IrLa6Ge2 in P-62m | r2SCAN meta-GGA | partial DOS of La 5d states at E_F per eV and La atom 1.31 | partial DOS of La 4f states at E_F per eV and La atom 0.16 | partial DOS of Ir 5d states at E_F per eV and Ir atom 0.48 | partial DOS of Ge 4s states at E_F per eV and Ge atom 0.030 | partial DOS of Ge 4p states at E_F per eV and Ge atom 0.27
PdY2Sb2 in P63mc | r2SCAN+rVV10 | elastic constant C11 148 GPa | elastic constant C12 79.0 GPa | elastic constant C13 50.2 GPa | elastic constant C33 105 GPa | elastic constant C44 53.0 GPa
Al3GaPd4 in R-3m | r2SCAN meta-GGA | spectral width of the hyperbolic regime 0.00 eV | absorptive part ε_2 of the interband dielectric function averaged from 800 to 2500 nm 1.5
Tb-AV-22 (K3TbSi3O10H2) | r2SCAN meta-GGA (remark: 4f levels left out) | calculated bandgap energy 5.5 eV
Zn3Sr3Ge2 in Cmcm | r2SCAN meta-GGA | CIELAB lightness L* 75 | CIELAB a* -2 | CIE b* 3 | C* 3
K2PaWO6 in Fm-3m | r2SCAN meta-GGA | unscreened free-carrier plasma energy ħω_p 1.84 eV | position of the lowest plasmon resonance 0.85 eV | transparency window width above the plasmon energy 0.26 eV | total solar absorptance of an opaque surface 81 % | visible light transmittance of a 10 nm film 91 % | absorptive part ε_2 of the interband dielectric function averaged from 800 to 2500 nm 2.4
Tl2AcSbTe4 in P2/m | r2SCAN+rVV10 shifted to the HSE06 gap | real part of the refractive index at 589 nm with the electric field 50° off the a axis 5.61 | RI at 589 nm (along b) 5.87 | n(589 nm) at 31° from c 5.65
VTi3N4 in Pm-3m | r2SCAN meta-GGA | reflectance at a wavelength of 450 nm 36 % | reflectance at a wavelength of 550 nm 65 % | reflectance at a wavelength of 633 nm 67 % | reflectance at a wavelength of 650 nm 67 %